| Crystal | Symmetry | System | Method | Remark | Result |
|---|---|---|---|---|---|
| Mo | Im-3m | randomly placed Sb atoms on Mo sites, 12.0 per 100 lattice sites | LDA on PBEsol geometries | - | density of states at the Fermi level 0.59 states/(eV atom) |
| reaction Cu(CH3C(O)CHC(CH2)O)(P(CH3)3)* → Cu(P(CH3)3)* + CH3C(O)CHC(CH2)O* on Al/Cu-terminated η2-CuAl(001) (axes b < c < a) | - | - | optB88-vdW//rev-vdW-DF2 | this method puts whole depositions too far uphill; a bond is so stretched that an adsorbate may be little more than its pieces | energy of reaction with all species adsorbed separately -0.32 eV |
| C54-type TiSi2(001), clean and reconstructed, after N adsorption at 7.7 nm⁻² | - | 1.57 nm^2 surface supercell | RPBE//r2SCAN+rVV10 | a rebuilt layer, which a real surface needn't reach | work function Φ 4.46 eV; work function change relative to the unmodified surface 0.16 eV |
| amorphous In-Ga-Zn oxide (In:Ga:Zn = 1:4:1) | - | O atom (bonded to 1 In and 2 Ga; 2.87 Å from the defect) at an O vacancy holding one H (charge +1; as H on metal; the missing O was bonded to 1 In, 2 Ga and 1 Zn; nearest metals Ga at 1.8 Å, Zn at 2.1 Å, Ga at 2.3 Å, In at 2.4 Å and Ga at 3.5 Å) | LAK on r2SCAN geometries | such values missed their lab check; a learned potential made the glass | C_Q(¹⁷O) 5.38 MHz |